First-principles data

ZrTiGe (I4/mmm), (001) surface, 22.3 Å film | optB88-vdW | density of states within about 0.2 eV of the Fermi level 1.081 states/eV per atom
Sr2CoTcO6 (I4/m), (100) surface, 10.9 Å film | PBEsol (remark: not the ground state) | density of states within about 0.2 eV of the Fermi level 0.455 states/eV per atom | spin polarisation near the Fermi level -96.65 % | largest spin moment on one atom 2.276 μB
TiNb<sub>3</sub>C<sub>2</sub>P<sub>2</sub>(11-20) (No. 156), 8.1 Å slab | HSE06 | density of states within about 0.2 eV of the Fermi level 0.376 states/eV per atom
Ti<sub>7</sub>Mn<sub>2</sub>(110) (No. 12), 11.5 Å slab | r2SCAN-L | density of states within about 0.2 eV of the Fermi level 1.069 states/eV per atom
Hf<sub>3</sub>CoGe<sub>2</sub>(100) (No. 62), 15.8 Å slab | HSEsol | density of states within about 0.2 eV of the Fermi level 0.462 states/eV per atom
Ag<sub>6</sub>Al(001) (No. 12), 18.8 Å slab | mBEEF | density of states within about 0.2 eV of the Fermi level 0.276 states/eV per atom
Ti<sub>2</sub>Sn (No. 194) | r2SCAN-L (remark: doubtful) | density of states within about 0.2 eV of the Fermi level 0.522 states/eV per atom
Sc<sub>4</sub>FeAl<sub>3</sub>(110) (No. 123), 6.8 Å slab | PBEsol | density of states within about 0.2 eV of the Fermi level 1.053 states/eV per atom